Calculated properties

| compound | case | method | remark | energy cost of removing a neutral SiF₃ group with both fragment and surface held rigid [eV] |
|---|---|---|---|---|
| α-cristobalite SiO2(101) with 4.9 F per nm², then modified (O replaced by 2 F: 3.7 per nm²) | recoil ejection of SiF3 from the surface, SiF₃ recoiling as a unit along the outward normal, bound to the surface by 1 Si–O bond, its Si initially 1.02 Å below the uppermost atom, 1.63 nm² supercell at 0 K | RPBE on r²SCAN geometries | not checked against measurements | 5.59 |